Calculated properties

With r²SCAN, we obtain for interstitial sodium at a coherent (111) twin boundary in ZnTe [F4̄3m] (ortho-twin, in the +1 charge state) (remark: not checked against measurements) a minimum segregation energy over sites in the planar fault, for the side of the polar fault on which the defect has the lower energy, negative if bound to the fault of -0.187 eV. Calculations on one added water molecule (whole or as two hydroxyls) in amorphous In-Ga-Zn oxide (In:Ga:Zn = 3:2:1) (at a site beside a void where it rests at charge 0 as two hydroxyls, with O bonded to In at 2.11 Å, In at 2.14 Å, and O bonded to Zn at 1.99 Å, In at 2.06 Å) with HSE06 (relaxed in HSE06) (remark: a learned potential made the glass; not checked against measurements, and a related check on crystals missed; one site in one model) yield an energy of two hydroxyls relative to the intact molecule of -0.33 eV.